First-principles data

1. CaSn₂Te₃ (0 0 1) surface [Immm], 13.4 Å thick film: DFT-PBEsol surface energy 0.46 J/m2
2. Ir₃Ni, (100) surface slab, ~8 Å thick, outermost Ir replaced by Be: DFT (r2SCAN) calculated band gap 0.00 eV